{"formula": "non-crystalline HfO2 carrying 6.7 OH per nm² of surface", "case": "C atom (bonded to 3 H and N) of intact adsorbed MeNH2, coverage 0.84 per nm²", "xc": "r2SCAN+rVV10", "remark": "one small patch, and a learned potential made the glass", "C–H bond length [angstrom]": 1.09, "C–N bond length [angstrom]": 1.47, "perpendicular height above the outermost heavy atom of the adsorbate-free substrate [angstrom]": -1.1}
{"formula": "amorphous indium gallium zinc oxide with an atomic ratio of In:Ga:Zn = 5:1:6", "case": "nearest metal to an H on metal at an O vacancy holding one H (charge +1)", "xc": "LAK ΔSCF on r2SCAN geometries", "remark": "not checked against measurements; a learned potential made the glass; without the cell's charged background, about 0.2 eV higher per unit of positive charge", "Ga 2p core-level shift (CLS) averaged over 6 Ga sites and referenced to the mean Ga binding energy in the defect-free film [eV]": 0.22, "lowest Ga 2p binding energy shift among 6 Ga sites with respect to the Ga average in the defect-free film [eV]": -0.10, "highest gallium 2p binding-energy shift among the 6 sites occupied by gallium, with that element's mean in the defect-free film taken as zero [eV]": 0.51}
{"formula": "amorphous InGaZnO4 surface carrying 6.9 × 10¹⁴ OH/cm²", "case": "band of the bend of OH bonded to Ga and In (the higher in wavenumber of 2 such; one mode per cell) at the reacting site before the step O-MoO2Cl* + H2O → O-MoO2(OH)* + HCl (earlier: MoO2Cl2 binds at O-H and loses Cl as HCl), 1.2 nm² cell", "xc": "r2SCAN+rVV10", "remark": "such values missed their lab check in r2SCAN+rVV10; one small patch, and a learned potential made the glass", "band position (harmonic approximation) [cm-1]": 1107, "ω_harm (D in place of H) [cm-1]": 815}
{"formula": "NiSi", "sg": "Pnma, #62", "case": "I at an interstitial site (I_i), another low site, I takes a site of Si and pushes that atom out, I next to 5 Ni and 4 Si, one Si atom moved from its own site to a site of Ni, host Ni displaced off the lattice sites, 0.26 Å from the nearest ideal Si site", "xc": "DFT-r2SCAN", "remark": "not checked against measurements; the lowest interstitial has a host atom off its site, which may take a high barrier to reach; the small cell strains the interstitial, raising its energy", "energy relative to r2SCAN's most stable site (I next to 5 Ni and 3 Si, one Si atom moved onto a site of Ni, host Ni displaced off the lattice sites), without zero-point energy [eV]": 0.10}
{"formula": "dimer-reconstructed Ge(100)-(2×1) surface with each dimer atom capped by one Br", "case": "etch step (*Ge)2(*GeBr)GeBr + Br(g) → Ge-Br-Ge, with the radical bridging the two atoms whose bond has parted (Br• breaking the Ge-Ge dimer bond), 1.28 nm² cell", "xc": "r2SCAN+rVV10", "remark": "the saddle may be that of another motion", "ΔE_ZPE for the forward barrier, taken from the beginning of the path [eV]": 0.00}
{"formula": "interstitial H in amorphous In-Ga oxide (In:Ga = 1:5)", "case": "180-atom sample no. 2", "xc": "HISS", "remark": "a learned potential made the glass; the activation energy is too high, to judge by measurements", "Em (long-range, from the deepest site), q = +1 [eV]": 1.20}
{"formula": "uncharged 180° domain wall in a CuInP2S6-type monolayer of CuScP2Se6", "case": "started between two rows of mobile ions, two walls per 4 cells", "xc": "r2SCAN+rVV10", "remark": "not checked against measurements; the wall may be at a saddle, and functionals differ widely", "domain wall energy (negative if stripe domains are favored) [meV/Å]": -10.50, "maximum-slope wall width between rows [angstrom]": 5.3, "ratio of the peak polar displacement between domain walls to that of the monodomain layer": 1.06}
{"formula": "clean Cu2O(111) surface", "case": "surface O atom (bonded to 3 Cu, and to Hf of the adsorbate; 0.1 Å above the adsorbate-free surface's top heavy atom) beside reacted Hf(MeCp)2Me(OMe) (split into C13H17HfO (on O) and CH3 (on Cu)), coverage 0.81 per nm²", "xc": "r2SCAN ΔSCF on r2SCAN+rVV10 geometries", "remark": "its lab check passed, but had no case like this; another termination may be more stable; the surface is metastable, as it has a lower form; includes a rearrangement of the slab; other products may be lower", "EB(O 1s) (adsorbate-free surface E_vac = 0, calibrated to one experimental line) [eV]": 536.10, "XPS chemical shift of O 1s from the substrate component [eV]": 0.36, "initial-state part of BE(O 1s) − BE(substrate O 1s) [eV]": 0.11, "final-state contribution to the O 1s core-level shift relative to the substrate peak [eV]": 0.25}